Calculated properties

r2SCAN+rVV10 run on GdKCs2At6 (Fm-3m, cubic) finished: theoretical minimum direct band gap = 2.39 eV, theoretical band gap with SOC = 1.73 eV